Simulation summary

Formula; Space group; Case; Theory; Result
TaTi₃C₂N₂; R3̄m; neutral missing Ti atom (next to 6 N), 32-atom cell; mBEEF; density of states within about 0.4 eV of the Fermi level 0.277 states/eV per atom
spinel VMg₂O₄; -; -; optB88-vdW; "density of states within about 0.4 eV of the Fermi level 0.370 states/eV per atom; spin polarisation near the Fermi level 99.87 %; largest spin moment on one atom 0.940 μB"